Calculated properties

compound; system; theory; remark; isotropic part of the ⁷⁵As hyperfine interaction [MHz]; ⁷⁵As anisotropic hyperfine constant b (A∥ = a + 2b) [MHz]
ZB GaAs; O_As defect, charge 0, spin 1/2, about C3v symmetry, nucleus: As with 4 Ga at 2.44 to 2.46 Å, 2.46 Å from the atom with the most spin, mean of 3 alike; hybrid DFT (HSE06); "this charge is never the stable one; the isotropic part lacks core polarization; in a test radical the isotropic part was over 25% off the all-electron value"; 87.7; 14.9